First-principles data

Formula, Case, Method, Remark, "Vertical transition level relative to the valence band maximum of GaAs, q = -2 → -3 [eV]", Relaxation energy after the vertical transition from charge -2 to -3 [eV], "Vertical transition level relative to the valence band maximum of GaAs, q = -3 → -2 [eV]", Relaxation energy after the vertical transition from charge -3 to -2 [eV], Mass-weighted displacement ΔQ between charge states -2 and -3 [amu^½ Å]
a P vacancy near the interface of pseudomorphic In0.5Ga0.5P on GaAs(001), "3.5 Å into the In0.5Ga0.5P from interface 1, at a site bonded to 2 Ga + 2 In", HSE06, one site in one model; one charge is only metastable; includes a wider rearrangement of the stack; not converged with the cell's size; this method missed its lab check, 1.53, 0.21, 1.08, 0.24, 4.8